formula, case, functional, remark, segregation energy from a substitutional site in bulk TiSi2 (negative if bound) [eV]
W substituting for Ti at the (113) twin boundary in C54 TiSi2, "substituting on the most open Ti site, one solute atom per 0.72 nm², with a the shortest axis and c the longest", DFT-r2SCAN, not checked against measurements, 0.27